We ran r²SCAN+rVV10 with HSE06 band edges on a Cd vacancy in HgCd2S3 (space group Cc) (site 4a at 0.5 0.08 0.5, in the growth that favours it most) (remark: further charges may be stable) and found that its defect formation energy with EF halfway between the VBM and CBM is 1.90 eV. When a Li dopant on a Cd site in Ag2CdSnSeS3 (space group Cm) (in the growth that favours it most) is calculated with r²SCAN+rVV10 with HSE06 band edges, the defect formation energy with EF halfway between the VBM and CBM is 0.41 eV. We ran r²SCAN with HSE06 band edges on H in an interstitial position in Zn4B6O13 (space group I-43m) (in the growth that favours it most) and found that its defect formation energy with EF halfway between the VBM and CBM is 1.10 eV. When interstitial H in Ba3NF3 (space group P21/m) (in equilibrium with the phases into which the crystal would decompose) is calculated with r²SCAN with HSE06 band edges, the defect formation energy with EF halfway between the VBM and CBM is -0.08 eV.